{"formula": "V3O5F3", "sg": "Cc", "xc": "r2SCAN+U", "elastic stiffness constant C44 [GPa]": 50.2, "elastic stiffness constant C55 [GPa]": 35.1, "elastic stiffness constant C66 [GPa]": 44.9, "elastic stiffness constant C15 [GPa]": -2.4, "elastic stiffness constant C25 [GPa]": 0.2, "elastic stiffness constant C35 [GPa]": 1.8}